Relaxed structures from a DFT study of Cu on Al's site at the Al core of the 90° Shockley partial in AlAs (F-43m)

They can include metastable forms and reference structures, such as a clean host or a free molecule. Learned potentials proposed many of the starting structures, and made any amorphous part.

The defect in the dipole's cell (Al287As288Cu, charge +2), relaxed in r2SCAN:
576
Lattice="19.6482 -19.728 0.0167 22.0094 19.728 -0.0284 0 0 16.0645" pbc="T T T"
Al 18.012 -12.738 0.008
As 10.991 -10.282 0.021
As 17.981 -10.275 0.007
Al 20.303 -9.452 0.005
As 20.339 -6.991 0.006
As 27.231 -6.998 0.003
Al 15.714 -6.15 0.001
Al 22.658 -6.162 0.003
Al 29.539 -6.207 0.024
Al 8.64 -6.13 0.013
As 15.826 -3.688 -0.001
As 22.784 -3.699 0
As 29.604 -3.741 0.018
As 8.587 -3.646 0.012
Al 3.849 -2.874 0.008
Al 18.186 -2.873 0.001
As 3.547 -0.414 0.022
As 35.483 2.829 0.005
As 7.692 2.923 0.003
As 21.162 2.867 -0.008
As 14.252 2.979 -0.004
Al 16.573 3.716 -0.005
Al 23.5 3.708 -0.008
Al 9.939 3.819 0.008
As 30.648 6.107 0.037
As 16.722 6.17 0.006
As 23.625 6.168 -0.002
Al 12.187 7.028 -0.004
Al 19.027 6.985 -0.001
Al 25.958 6.984 0.003
Al 32.988 6.957 0.002
As 19.063 9.442 0.006
As 12.164 9.457 -0.003
As 26.004 9.453 -0.002
Al 14.471 10.237 0.032
Al 21.366 10.276 -0.005
Al 28.334 10.276 0.009
As 21.335 12.741 -0.011
As 28.323 12.753 -0.008
Al 16.73 13.49 -0.003
Al 23.644 13.565 -0.014
Al 8.18 0.51 0.09
Al 30.629 3.625 0.097
As 14.437 12.68 0.076
Al 31.923 -3.016 0.23
Cu 14.034 0.649 0.155
As 32.479 -0.608 0.742
As 34.783 -0.616 1.744
Al 11.942 0.695 1.695
As 12.259 -3.648 1.915
As 28.839 -0.473 1.94
Al 24.336 0.424 1.931
Al 39.35 0.432 1.949
As 22.036 19.307 1.947
As 16.997 -16.846 2.004
Al 19.31 -16.017 2.006
As 19.185 -13.562 2.009
As 26.08 -13.51 1.993
Al 14.482 -12.772 2.017
Al 21.493 -12.737 2.009
As 14.478 -10.289 2.015
As 21.457 -10.28 2.009
As 28.344 -10.259 2.005
Al 16.814 -9.454 2.016
Al 30.658 -9.502 2.018
Al 9.824 -9.428 2.032
Al 23.761 -9.448 2.009
As 30.646 -7.073 2.018
As 16.853 -6.983 2.02
As 23.789 -6.993 2.008
As 9.839 -6.933 2.024
Al 19.191 -6.163 2.014
Al 26.097 -6.182 2.007
Al 12.192 -6.125 1.976
As 5.067 -3.67 2.023
As 19.315 -3.7 2.016
As 26.191 -3.721 2
Al 35.155 -3.047 2.015
Al 14.66 -2.85 1.995
Al 21.655 -2.866 2.002
Al 28.497 -2.931 2.016
Al 7.395 -2.801 2.05
As 14.951 -0.413 2.026
As 21.974 -0.414 1.978
Al 4.713 0.434 2.025
Al 17.33 0.424 1.97
As 4.258 2.87 1.992
As 17.702 2.866 1.992
As 24.673 2.872 1.987
As 11.026 2.959 2.001
Al 34.201 3.578 2.016
Al 20.025 3.694 1.995
Al 27.044 3.674 1.999
Al 6.505 3.78 1.985
Al 13.276 3.871 2.009
As 27.131 6.142 2.005
As 34.152 6.073 2
As 20.16 6.154 2.006
As 13.306 6.288 2.031
Al 29.479 6.947 2.047
Al 8.723 7.037 1.979
Al 15.622 7.01 2.02
Al 22.474 6.992 2.005
As 15.623 9.449 2.035
As 29.511 9.434 2.018
As 22.522 9.457 2.005
Al 17.92 10.262 2.015
Al 24.84 10.284 2.004
As 17.879 12.715 2.014
As 24.824 12.753 1.996
Al 20.17 13.55 1.998
Al 27.146 13.586 2.002
As 20.056 16.01 1.98
Al 22.344 16.849 1.973
Al 32.939 -6.298 2.126
As 7.123 -0.336 2.125
As 31.764 2.778 2.152
As 32.894 -3.863 2.268
Al 31.072 0.411 2.474
As 11.844 -0.436 3.869
As 38.136 -0.424 3.9
Al 27.682 0.414 3.894
Al 35.75 0.415 3.877
As 20.459 -16.855 4.013
Al 22.753 -16.021 4.017
As 15.685 -13.571 4.019
As 22.639 -13.568 4.016
Al 18.011 -12.744 4.016
Al 24.929 -12.73 4.015
As 10.992 -10.293 4.032
As 17.984 -10.282 4.018
As 24.888 -10.284 4.017
Al 20.304 -9.457 4.017
Al 27.188 -9.48 4.013
Al 13.32 -9.429 4.022
As 20.341 -6.996 4.016
As 27.185 -7.045 4.017
As 13.344 -6.94 4.013
Al 29.5 -6.329 4.025
Al 22.657 -6.165 4.014
Al 15.698 -6.136 4.029
Al 8.684 -6.041 4.035
As 29.489 -3.912 4.008
As 36.293 -3.769 4.044
As 15.787 -3.665 4.038
As 22.777 -3.705 4.009
As 8.717 -3.517 4.039
Al 3.808 -2.879 4.013
Al 18.163 -2.86 4.018
Al 25.095 -2.881 4.004
Al 11.193 -2.816 3.966
As 3.48 -0.423 3.969
As 18.445 -0.404 4.014
As 25.374 -0.424 3.971
Al 1.149 0.422 3.971
Al 20.829 0.419 3.993
As 28.201 2.835 4.029
As 14.33 2.875 3.994
As 21.171 2.867 3.998
As 35.462 2.856 4.002
As 7.584 3.021 4.003
Al 16.628 3.697 4.019
Al 23.51 3.701 3.995
Al 37.806 3.696 3.978
Al 9.877 3.813 4.01
As 9.867 6.25 3.977
As 16.724 6.154 4.026
As 23.635 6.166 4.006
Al 32.989 6.944 4.015
Al 19.029 6.975 4.017
Al 25.967 6.989 4.01
Al 12.16 7.052 4.031
As 19.059 9.432 4.018
As 12.152 9.481 4.027
As 26.019 9.463 4.009
Al 21.361 10.267 4.013
Al 28.351 10.3 4.019
As 21.325 12.729 4.005
As 28.362 12.791 4.006
Al 16.73 13.503 4.03
Al 23.63 13.553 4
As 23.514 16.014 3.984
Al 18.892 16.85 3.978
Al 30.615 3.618 4.147
As 30.644 6.099 4.078
Al 14.473 10.221 4.05
As 14.454 12.654 4.092
Al 14.117 0.404 4.156
Al 31.7 -3.039 4.27
Al 8.067 0.626 4.26
As 31.178 -0.622 4.803
Al 10.351 0.635 5.443
As 28.863 -0.616 5.776
As 34.817 -0.48 5.92
Al 39.31 0.418 5.921
As 22.018 19.31 5.943
As 16.969 -16.857 6.018
Al 19.287 -16.027 6.02
As 19.173 -13.57 6.027
As 26.067 -13.515 6.037
Al 14.518 -12.734 6.032
Al 21.483 -12.744 6.026
As 14.496 -10.264 6.027
As 21.447 -10.287 6.028
As 28.34 -10.257 6.022
Al 23.752 -9.457 6.025
Al 9.828 -9.431 6.039
Al 16.83 -9.449 6.027
As 16.868 -6.985 6.024
As 23.774 -7.005 6.026
As 9.844 -6.937 6.035
Al 19.201 -6.162 6.023
Al 26.082 -6.211 6.028
Al 12.19 -6.094 6.037
As 26.152 -3.76 6.022
As 5.01 -3.718 6.014
As 19.324 -3.7 6.015
Al 28.461 -3.036 6.004
Al 21.662 -2.866 6.017
Al 35.133 -2.943 6.034
Al 7.316 -2.833 6.016
As 6.74 -0.429 6.042
As 21.969 -0.413 6.002
Al 4.474 0.416 6.028
Al 24.307 0.436 5.991
As 4.223 2.874 6.016
As 17.745 2.862 6.026
As 24.654 2.881 6.012
As 11.001 2.953 5.972
Al 20.058 3.694 6.017
Al 27.014 3.695 6.013
Al 34.281 3.689 6.047
Al 6.483 3.771 6.019
Al 13.285 3.757 6.002
As 13.297 6.2 6.013
As 20.17 6.155 6.023
As 27.122 6.158 6.024
As 34.201 6.151 6.022
Al 8.713 7.033 5.986
Al 15.604 6.986 6.035
Al 22.483 6.984 6.017
As 22.518 9.446 6.019
As 29.508 9.447 6.032
Al 17.916 10.242 6.027
Al 24.835 10.265 6.017
As 17.883 12.692 6.026
As 24.802 12.729 6.007
Al 20.165 13.55 6.011
Al 27.12 13.55 6.005
As 20.046 16.014 5.991
Al 22.334 16.85 5.987
Al 30.648 -9.479 6.05
As 30.642 -7.046 6.056
Al 32.947 -6.29 6.111
As 12.25 -3.602 6.052
Al 14.664 -2.817 6.075
Al 17.38 0.417 6.084
Al 29.468 6.968 6.062
As 15.614 9.43 6.055
As 32.913 -3.851 6.196
As 31.945 2.831 6.17
As 15.015 -0.373 6.254
Al 32.598 0.454 6.483
As 10.203 -0.417 7.714
As 25.527 -0.415 7.943
Al 27.917 0.42 7.909
Al 35.975 0.394 7.883
Al 9.878 3.815 7.942
As 20.441 -16.858 8.034
Al 22.732 -16.017 8.03
As 15.688 -13.567 8.042
As 22.637 -13.561 8.037
Al 18.013 -12.741 8.04
Al 24.923 -12.698 8.032
As 17.984 -10.279 8.039
As 24.901 -10.252 8.037
Al 20.304 -9.453 8.037
Al 13.325 -9.441 8.039
Al 27.209 -9.449 8.033
As 13.366 -6.961 8.027
As 20.34 -6.989 8.036
As 27.229 -6.997 8.039
Al 8.612 -6.16 8.039
Al 15.72 -6.165 8.039
Al 22.658 -6.159 8.034
As 36.286 -3.793 8.023
As 8.524 -3.696 8.026
As 15.846 -3.707 8.039
As 22.783 -3.695 8.028
As 29.603 -3.737 8.05
Al 3.807 -2.891 8.025
Al 18.207 -2.878 8.038
Al 25.105 -2.863 8.023
Al 10.839 -2.806 7.953
As 18.554 -0.432 8.046
As 38.287 -0.434 7.971
Al 1.085 0.413 8.023
Al 7.924 0.422 7.975
Al 20.877 0.42 8.022
As 35.483 2.827 8.039
As 7.64 2.884 7.99
As 21.183 2.87 8.031
As 28.23 2.857 8.001
As 14.412 3.016 8.026
Al 23.514 3.708 8.026
Al 37.81 3.701 8.015
Al 16.699 3.762 8.035
As 9.856 6.243 7.987
As 16.755 6.202 8.042
As 23.629 6.166 8.031
Al 12.167 7.011 8.013
Al 19.054 7.003 8.033
Al 25.96 6.977 8.035
Al 32.989 6.955 8.033
As 12.158 9.444 8.024
As 25.998 9.441 8.03
As 19.068 9.454 8.038
Al 21.369 10.277 8.027
Al 28.326 10.258 8.04
As 21.324 12.737 8.021
As 28.3 12.726 8.02
Al 16.728 13.487 8.029
Al 23.63 13.553 8.015
As 23.51 16.013 8.001
Al 18.895 16.829 8.006
As 10.992 -10.284 8.051
Al 29.536 -6.202 8.056
As 3.415 -0.44 8.051
Al 30.628 3.625 8.128
As 30.648 6.106 8.068
Al 14.464 10.232 8.062
As 14.435 12.675 8.107
Al 31.923 -3.015 8.262
Al 13.972 0.624 8.3
As 32.481 -0.608 8.775
Al 11.627 0.676 9.361
As 34.785 -0.617 9.778
As 12.244 -3.558 9.925
As 10.997 2.986 9.923
As 16.993 -16.849 10.044
Al 19.304 -16.018 10.048
As 19.183 -13.563 10.048
As 26.075 -13.532 10.028
Al 21.49 -12.736 10.046
As 14.48 -10.292 10.047
As 21.455 -10.279 10.044
As 28.341 -10.273 10.038
Al 16.817 -9.462 10.049
Al 30.652 -9.504 10.04
Al 23.759 -9.446 10.046
As 30.643 -7.074 10.047
As 23.787 -6.99 10.042
As 9.847 -6.93 10.044
Al 19.196 -6.169 10.048
Al 26.096 -6.181 10.042
Al 12.189 -6.066 10.001
As 5.016 -3.708 10.045
As 26.189 -3.719 10.033
Al 35.155 -3.048 10.049
Al 21.667 -2.864 10.037
Al 28.495 -2.929 10.048
Al 14.699 -2.841 10.029
As 28.834 -0.47 9.971
As 6.932 -0.437 10.038
As 22.005 -0.413 10.022
Al 4.559 0.42 10.029
Al 24.356 0.426 9.968
Al 39.342 0.428 10.003
As 4.239 2.869 10.02
As 17.752 2.866 10.048
As 24.68 2.874 10.027
Al 34.2 3.577 10.05
Al 20.06 3.7 10.045
Al 27.049 3.675 10.035
Al 6.496 3.756 9.959
Al 13.266 3.842 9.999
As 27.135 6.144 10.04
As 34.151 6.072 10.033
As 20.172 6.159 10.042
As 13.304 6.265 10.036
Al 8.719 7.02 9.999
Al 15.618 7.008 10.048
Al 22.482 6.991 10.04
As 22.519 9.453 10.038
Al 17.917 10.26 10.048
Al 24.835 10.272 10.037
As 17.876 12.713 10.048
As 24.805 12.737 10.027
Al 20.166 13.548 10.033
Al 27.124 13.554 10.028
As 20.05 16.008 10.017
Al 22.337 16.846 10.012
As 22.026 19.304 10.023
Al 14.481 -12.774 10.05
Al 9.831 -9.426 10.061
As 16.861 -6.994 10.054
As 19.329 -3.706 10.052
Al 7.345 -2.896 10.061
As 15.202 -0.433 10.118
Al 17.501 0.41 10.08
Al 29.482 6.948 10.08
As 15.619 9.446 10.065
As 29.514 9.435 10.05
Al 32.937 -6.3 10.156
As 31.762 2.779 10.184
As 32.893 -3.865 10.299
Al 31.07 0.411 10.504
As 11.521 -0.332 11.76
As 38.131 -0.425 11.949
Al 27.686 0.415 11.931
Al 35.747 0.415 11.915
Al 9.934 3.788 11.942
Al 24.934 -12.738 12.048
Al 27.192 -9.489 12.048
Al 13.318 -9.42 12.045
As 13.343 -6.926 12.026
Al 22.657 -6.163 12.049
As 29.488 -3.914 12.039
As 22.779 -3.704 12.046
As 8.707 -3.553 12.041
Al 25.097 -2.878 12.039
Al 11.154 -2.786 11.994
As 25.381 -0.422 12.014
Al 1.166 0.422 12.042
Al 7.644 0.634 12.043
As 14.293 2.885 12.005
As 35.461 2.855 12.038
As 7.627 3.018 12.015
Al 16.611 3.692 12.043
Al 23.519 3.704 12.04
Al 37.805 3.695 12.016
As 9.866 6.223 12.006
As 23.638 6.168 12.044
Al 32.99 6.947 12.048
Al 19.024 6.973 12.047
Al 25.969 6.989 12.046
Al 12.16 7.051 12.031
As 12.147 9.479 12.046
As 26.018 9.462 12.043
Al 21.36 10.267 12.046
As 21.326 12.73 12.04
As 28.356 12.783 12.033
Al 23.632 13.553 12.035
As 23.519 16.016 12.022
Al 18.891 16.849 12.016
As 20.471 -16.856 12.054
Al 22.765 -16.02 12.056
As 15.684 -13.573 12.053
As 22.643 -13.57 12.055
Al 18.01 -12.745 12.054
As 10.993 -10.289 12.065
As 17.984 -10.284 12.055
As 24.892 -10.291 12.05
Al 20.304 -9.458 12.052
As 27.186 -7.052 12.05
As 20.343 -6.998 12.053
Al 29.5 -6.331 12.056
Al 8.682 -6.072 12.054
Al 15.705 -6.141 12.058
As 36.292 -3.77 12.079
As 15.805 -3.677 12.067
Al 3.815 -2.888 12.053
Al 18.182 -2.863 12.054
As 3.519 -0.423 12.072
As 18.546 -0.418 12.11
Al 14.021 0.412 12.067
Al 20.891 0.418 12.059
As 28.204 2.837 12.065
As 21.184 2.87 12.053
As 30.645 6.102 12.113
As 16.717 6.151 12.053
As 19.058 9.431 12.05
Al 14.47 10.22 12.079
Al 28.349 10.294 12.051
As 14.452 12.653 12.123
Al 16.729 13.502 12.064
Al 30.616 3.62 12.181
Al 31.699 -3.04 12.301
As 31.178 -0.623 12.833
As 28.865 -0.619 13.81
Al 11.231 0.684 13.904
As 12.267 -3.599 14.046
Al 28.461 -3.038 14.037
Al 7.387 -2.875 14.04
As 34.809 -0.482 13.953
Al 24.322 0.436 14.041
Al 39.319 0.421 13.963
As 4.276 2.874 14.048
As 10.999 3.053 14.004
Al 13.311 3.835 14.022
As 13.297 6.26 14.03
Al 8.738 7.016 14.031
Al 24.84 10.274 14.05
As 24.818 12.744 14.041
Al 20.171 13.555 14.046
Al 27.141 13.566 14.04
As 20.056 16.018 14.026
Al 22.346 16.854 14.028
As 22.034 19.312 14.001
As 16.977 -16.854 14.052
Al 19.297 -16.026 14.058
As 19.175 -13.569 14.063
As 26.091 -13.524 14.065
Al 14.516 -12.732 14.061
Al 21.485 -12.744 14.062
As 14.494 -10.261 14.051
As 21.448 -10.287 14.062
As 28.35 -10.273 14.056
Al 23.752 -9.458 14.055
Al 30.655 -9.484 14.08
Al 9.83 -9.428 14.074
Al 16.828 -9.447 14.061
As 30.643 -7.051 14.086
As 16.867 -6.984 14.058
As 23.774 -7.006 14.058
As 9.847 -6.93 14.065
Al 32.947 -6.291 14.143
Al 19.201 -6.164 14.059
Al 26.083 -6.212 14.06
Al 12.195 -6.094 14.052
As 26.153 -3.762 14.056
As 5.051 -3.69 14.053
As 19.326 -3.705 14.058
Al 21.664 -2.868 14.056
Al 35.13 -2.944 14.067
Al 14.675 -2.783 14.08
As 7.066 -0.398 14.133
As 21.993 -0.419 14.069
Al 4.641 0.431 14.079
Al 17.296 0.411 14.073
As 17.693 2.856 14.063
As 24.66 2.882 14.054
Al 20.021 3.689 14.053
Al 27.018 3.698 14.051
Al 34.279 3.69 14.08
Al 6.532 3.767 14.082
As 20.159 6.151 14.056
As 27.124 6.161 14.06
As 34.199 6.153 14.055
Al 15.612 7.004 14.062
Al 22.475 6.985 14.051
Al 29.469 6.971 14.097
As 15.619 9.443 14.085
As 22.521 9.45 14.052
As 29.509 9.452 14.066
Al 17.92 10.248 14.06
As 17.888 12.697 14.06
As 32.911 -3.853 14.228
As 14.891 -0.34 14.201
As 31.944 2.832 14.203
Al 32.593 0.454 14.516
Al 27.923 0.418 15.946
Al 35.969 0.396 15.912
As 13.366 -6.969 16.046
Al 10.949 -2.862 16.011
As 10.603 -0.381 15.973
As 25.535 -0.419 15.987
As 38.278 -0.435 15.997
Al 1.167 0.422 16.044
Al 20.825 0.419 16.049
As 28.233 2.856 16.036
Al 37.81 3.704 16.045
As 9.885 6.244 16.044
As 23.543 16.03 16.034
Al 18.896 16.83 16.037
As 20.47 -16.856 16.061
Al 22.764 -16.021 16.071
As 15.686 -13.563 16.072
As 22.65 -13.564 16.065
Al 24.933 -12.698 16.063
As 24.906 -10.252 16.062
Al 13.326 -9.445 16.065
Al 27.214 -9.449 16.062
As 36.287 -3.791 16.054
Al 25.106 -2.866 16.057
As 18.479 -0.423 16.053
